According to GGA-PBE, the (111) surface of PdPt3 (Pm-3m) (4.6 Å film) has a specific surface energy of 1.50 J/m2.

At the PBE+D3 level, the (100) surface of MgHg4S5 (I-4m2) (6.2 Å film) (remark: doubtful: it includes the strain energy of another functional's geometry) shows a specific surface energy of 0.60 J/m2.

At the GGA-PBEsol level, ferroelectric NNaO2(110) surface (8.9 Å film) shows a specific surface energy of 0.12 J/m2.

At the optB88-vdW level, MoN2O2Ti(001) surface (C2/m, monoclinic) (6.3 Å film) (remark: doubtful: it includes the strain energy of another functional's geometry) shows a specific surface energy of 0.80 J/m2.